## hexagonal CrIr$_{2}$ [P-62m, hexagonal]
PBEsol results
N(E) within ~0.2 eV of E$_{F}$: 0.941 states/eV per atom
Voigt–Reuss–Hill shear modulus: 183.4 GPa
modulus of elasticity (Hill average): 468.9 GPa
elastic stiffness coefficient c$_{11}$: 620.8 GPa
elastic stiffness coefficient c$_{12}$: 242.7 GPa
elastic stiffness coefficient c$_{13}$: 201.5 GPa

## orthorhombic CdTe(100) [Pmmn, orthorhombic], slab thickness = 11.5 Å
PET-OMat-S (machine-learned potential) results
γ$_{surf}$: 0.17 J m-2

## Ca2MnSnSe4 [P2/m], neutral Se vacancy (next to 3 Ca, 2 Mn and 1 Sn), 32-atom cell
HSE06 results
average displacement of first-nearest-neighbor atoms away from the defect site: -0.012 Å
largest displacement magnitude among host-lattice atoms: 0.605 Å

## rock-salt GaP [Fm-3m], (001) surface, 12.7 Å film
PBEsol+D3(BJ) results
N(E) within ~0.2 eV of E$_{F}$: 0.593 states/eV per atom

## monoclinic Ba$_{5}$SrS$_{4}$O$_{2}$ [C2/m, monoclinic]
HSE06 results
calculated VBM–CBM gap: 3.09 eV

## Ti2HfIr2CoAlGa [I212121]
r2SCAN results
remark: doubtful
unit cell dimension c: 14.53 Å

## orthorhombic SrCu$_{2}$Al$_{3}$ [Cmcm, orthorhombic], Sn incorporated on the Al sublattice (7-fold site), 1 in every 12 substituted
r2SCAN results
substitution energy: 0.29 eV

## monoclinic Zn$_{3}$Hg$_{3}$Se$_{4}$Te$_{2}$ [Cm, monoclinic]
r2SCAN results
formation energy: -0.45 eV atom⁻¹

## η2-AlCu [C2/m, monoclinic], neutral Cu vacancy (site 1 of 3), 30-atom supercell, Al-rich conditions
PET-MAD-S 1.6 (machine-learned potential) results
defect formation enthalpy ΔH$_{f}$: 0.78 eV

## rhombohedral GaAl$_{2}$B$_{2}$As$_{5}$ [R3m, rhombohedral], Pb incorporated on the Ga sublattice, 1 in every 4 substituted
r2SCAN results
lattice parameter along the a axis: 3.786 Å
unit cell dimension c: 47.23 Å
mean dopant–neighbour distance over the 4 closest atoms: 2.664 Å
volume change per atom: 2.080 %

## orthorhombic ordered AgTe$_{0.5}$S$_{0.5}$(110) [Cmc2$_{1}$, orthorhombic], slab thickness = 12.2 Å
optB86b-vdW results
WF: 4.51 eV

## monoclinic Cu$_{2}$ZnSiO$_{4}$(010) [C2/m, monoclinic], slab thickness = 5.6 Å
HSE12 results
calculated smallest valence-to-conduction band gap at the same k-point: 3.308 eV